Computed values

When TlBiTeSe [R3m] is calculated with HSE06+D3, the net magnetization is 0.00 Bohr magnetons per atom. We ran r2SCAN on a (110)-oriented Ti₄Li₂O₉ surface [P2₁/m, monoclinic] and found that its γ_surf is 0.80 J/m². We ran optB86b-vdW on Nd₂SbTe₅ [Amm2, orthorhombic] and found that its density is 7.02 g/cm3, its decomposition energy (negative if stable) is 52 meV per atom and its DOS at E_F is 0.43 per eV per atom. When BiCs₄Sb₃ [P2₁, monoclinic] (temperature: 300) is calculated with Boltzmann equation in PET-MAD, on a structure that the potential relaxed and DFT didn't, the isotropic average of the lattice thermal conductivity κ_l at 300 K from MLP-based BTE calculations is 0.21 W m⁻¹ K⁻¹, the highest principal lattice thermal conductivity at 300 K from the Peierls–Boltzmann equation with a machine-learned force field is 0.29 W m⁻¹ K⁻¹, the min. principal κ_L (300 K, BTE, MLIP) is 0.14 W m⁻¹ K⁻¹, the lattice thermal conductivity anisotropy ratio κ_max/κ_min at 300 K (BTE, machine-learned potential) is 2.02, the mean phonon thermal conductivity κ_ph at 300 K for isotopically pure material (Boltzmann transport, machine-learned force field) is 0.21 W m⁻¹ K⁻¹ and the mode-averaged relative phonon linewidth ⟨Γ/ω⟩ (MLFF + BTE, 300 K) is 5.14 %. We ran r2SCAN on Ga₂CaO₄ [Pnma, orthorhombic] and found that its formation enthalpy is -2.44 eV atom⁻¹. We ran r2SCAN on Pd₂ScGe [Fm3̄m, cubic] and found that its net magnetization is 0.00 Bohr magnetons per atom. We ran Boltzmann equation in r²SCAN, with Si's mass set to 12 on chalcopyrite BeSiN₂ (temperature: 300, mass of: Si, mass: 12.0) and found that its relative coherence contribution to the lattice thermal conductivity at 300 K (BTE, r2SCAN, one element's mass changed) is 0.26 %, its Γ_4ph/Γ_total of heat-carrying phonons at 300 K (r2SCAN, BTE, mass of one element changed) is 4.7 %, its phonon MFP at 50% κ_L accumulation at 300 K from the r2SCAN BTE with the atomic mass of one element modified is 147.6 nm, its κ_ph,a (300 K, r2SCAN BTE, modified mass for one atomic species) is 273.56 W m⁻¹ K⁻¹, its κ_L along b at 300 K (r2SCAN, phonon BTE, modified mass for one element) is 273.56 W m⁻¹ K⁻¹ and its r²SCAN Boltzmann transport lattice thermal conductivity κ_lat along c at 300 K with an artificial mass for one element is 312.21 W m⁻¹ K⁻¹. When TiHfPb₂O₆ [P4mm, tetragonal] is calculated with r2SCAN, the volume per atom is 13.6 Å^3/atom. We ran r2SCAN on Y₃As₂Se [Immm, orthorhombic] and found that its bulk modulus B_0 is 83 GPa. When FeGeO₃F [Amm2, orthorhombic] is calculated with r²SCAN+U, the calculated E_g^dir is 2.68 eV and the calculated band-gap energy (incl. SOC) is 2.65 eV. When InLiSi [F4̄3m, cubic] (carriers: holes) is calculated with a thermal average over PBEsol's bands (fitted to HSE06's, with spin-orbit coupling), the HSE06 hole conductivity mass m*_cond is 0.207 m0. We ran r2SCAN on a (311)-oriented NiMg₆O₈ surface [Fm3̄m, cubic] (no spin) (remark: may be polar) and found that its γ_surf is 2.22 J/m². We ran r2SCAN on the (017) surface of Fe5CoB2 [Pmmm] and found that its work function φ is 4.80 eV. When FeAl3Si2 [Pbcn] is calculated with r2SCAN, the calculated bandgap energy is 0.00 eV. We ran HSE06 on Ta₂YbO₆ [Pnma, orthorhombic] and found that its calculated bandgap energy is 0.94 eV. When RaSiO₃ [P1̄, triclinic] is calculated with r2SCAN, the density is 5.91 g/cm3, the decomposition energy (negative if stable) is 30 meV per atom and the energy of cohesion is 6.07 eV atom⁻¹.